Calculated properties

Within r2SCAN, an O atom (bonded to 3 In and 1 Zn; 2.68 Å from the defect) at interstitial H (charge -1; as H on metal; nearest metals In at 1.9 Å, In at 2.2 Å, Ga at 2.9 Å, Zn at 2.9 Å and In at 3.1 Å) in amorphous mixed oxide of indium, gallium and zinc in the atomic proportions 10:1:1 (remark: such values missed their lab check; a learned potential made the glass; usually not the lowest form at this charge) is found to have a ¹⁷O NMR quadrupolar coupling parameter C_Q of 3.62 MHz and a quadrupolar asymmetry of 0.27.
The (F_O–H_i) defect complex in α-Al2O3 in No. 167 (total magnetization (μB): 1 for q = +1, 0 for q = 0) was studied in DD-r²SCAN (remark: one charge is never the lowest (negative U); one vibration describes it poorly; such values missed their lab check), where its Huang–Rhys factor in charge state +1, starting from the geometry of charge state 0 equals 69, its accepting-mode phonon energy ħΩ for charge state +1, along the +1/0 configuration coordinate equals 44 meV, its Huang–Rhys factor in charge state 0, starting from the geometry of charge state +1 equals 51, its accepting-mode phonon energy ħΩ for charge state 0, along the +1/0 configuration coordinate equals 52 meV, its FWHM at 0 K of the luminescence from electron capture by a centre of charge +1 equals 0.66 eV and its full width at half maximum of the emission band at 0 K for hole capture at charge 0 equals 0.79 eV.
An O atom (neighbours Zn at 1.88 Å (which has 3 O), In at 2.04 Å (6 O), In at 2.13 Å (5 O)) in a-In-Zn-O (cation ratio In:Zn = 2:1) (sample 6, generated by quenching, no defect introduced, smeared by 1 eV, energy axis anchored to the peak position measured for ZnO) was studied in LAK with a full core hole on r²SCAN geometries (remark: not checked against measurements; a learned potential made the glass), where its X-ray absorption cross-section σ at O K-edge peak 1 of 3 equals 1.03 Mb, its absolute height of the 2nd of 3 peaks in the oxygen K-edge absorption spectrum equals 0.62 Mb and its peak absorption cross section σ_peak at the oxygen K edge (3rd peak out of 3) equals 0.61 Mb.
Within optB88-vdW//rev-vdW-DF2, HF* → F* + H* on Al-terminated Al3Ti(110) with 15.0 F/nm² preadsorbed (in-plane cell area 1.4 nm²) (remark: not checked against measurements; the surface itself rearranges; the layer rearranges into a lower form than its reference; the layer rearranges into a higher form than its reference, and a lower one may exist; an adsorbed state may be short-lived; the layer has a lower arrangement that the search missed; may include a further rebuilding of the surface) is found to have a reaction energy with each species adsorbed separately of -1.74 eV.
Within r2SCAN, an O atom (bonded to 1 In and 2 Ga; 3.21 Å from the defect) at an O vacancy with one H 3.0 Å away (charge -1; as H on metal; the missing O was bonded to 2 Ga and 1 Zn; the metals nearest to the vacant site are Zn at 1.8 Å, In at 2.0 Å, In at 2.5 Å, Ga at 3.3 Å and Ga at 3.5 Å) in amorphous mixed oxide of indium, gallium and zinc in the atomic proportions 2:3:1 (remark: not checked against measurements; a learned potential made the glass; metals trap two of the electrons, and in HSE06 such forms are almost never as stable as charge +1; includes a lasting rearrangement of the glass; without the cell's charged background, about 0.2 eV higher per unit of positive charge; with the core hole its sign may differ) is found to have an initial-state ΔBE(O 1s) vs. the O mean in the defect-free film of 0.22 eV and an initial-state ΔBE(O 1s) vs. the same atom without the defect of 0.16 eV.
Sb on La's site in hexagonal La2O3 in P-3m1 (charge +1, spin 1/2, about C3v symmetry, nucleus: O with 5 La at 2.44 to 2.82 Å, 3.21 Å from the atom with the most spin, mean of 3 alike) was studied in r²SCAN on HSE06 geometries (remark: this charge is never the stable one; in a test radical the isotropic part was over 25% off the all-electron value), where its isotropic part of the ¹⁷O hyperfine tensor equals -9.73 MHz and its anisotropic ¹⁷O hyperfine coupling constant b (A∥ = a + 2b) equals -4.85 MHz.
Within ωB97X-D3(BJ), the product complex of the gas-phase ligand exchange Mo(CH3)Cl3 + Al(CH3)3 → Mo(CH3)2Cl2 + Al(CH3)2Cl (triplet) is found to have a Mo-Cl bond length (bond that breaks during the reaction) of 2.54 angstrom, a Mayer bond order of the Mo–Cl bond broken in the reaction of 0.54, an Al-C bond length (bond that breaks during the reaction) of 4.08 angstrom, a Mayer bond order of the Al–C bond broken in the reaction of 0.00, a molybdenum–carbon distance for the bond that the reaction forms of 2.06 angstrom and a Mayer bond order of the Mo–C bond formed in the reaction of 1.17.
a near-interface Ge vacancy in SiO2/Si0.5Ge0.5(001) (Si0.5Ge0.5 pseudomorphic to Si) (3.3 Å into the Si0.5Ge0.5 from interface 2, site bonded to 2 Ge + 2 Si, EF at the Si0.5Ge0.5 VBM, vs. Ge) was studied in HISS (remark: one site in one model; a nearby site is lower; a lower state of another sort isn't counted; includes a wider rearrangement of the stack; its rebonding leaves an atom further out short of a bond; not checked against measurements), where its E_f (q = -2) equals 6.04 eV.